We ran HSE06 ΔSCF on r2SCAN+rVV10 geometries on a surface Si atom (bonded to 3 Si, and to F of the adsorbate; 3.3 Å below the adsorbate-free surface's top heavy atom) beside reacted ClF3 (split into Cl (on Si) and 3 × F (on Si)) on Cl–Si(100)(2×1) with one Si–Cl bond per dimer atom (adsorption density 0.85 nm⁻²) (remark: other products may be lower) and found that its Si 2p3/2 binding energy (referenced to the vacuum level of the adsorbate-free surface, calibrated to one measured line) is 106.09 eV and its silicon 2p3/2 core-electron binding energy shift (ΔCEBE) from the same level in the substrate is 1.02 eV.

We ran HSE06 ΔSCF on r2SCAN+rVV10 geometries on a Si atom (in C2H8NOSi; bonded to H, O and N, and to O of the surface) of the adsorbed product of the step O-SiH(NMe2)2* + H2O → O-SiH(NMe2)(OH)* + HNMe2 (earlier: SiH(NMe2)3 binds at O-H and loses NMe2 as HNMe2) on OH-terminated amorphous SiO₂ (4.1 OH nm⁻²) (adsorption density 0.69 nm⁻²) (remark: its lab check passed, but had no case like this; one small patch, and a learned potential made the glass; the surface is metastable, as it has a lower form; the product may have lower forms) and found that its Si 2p3/2 binding energy (referenced to the vacuum level of the adsorbate-free surface, calibrated to one measured line) is 107.57 eV and its silicon 2p3/2 core-electron binding energy shift (ΔCEBE) from the same level in the substrate is -1.35 eV.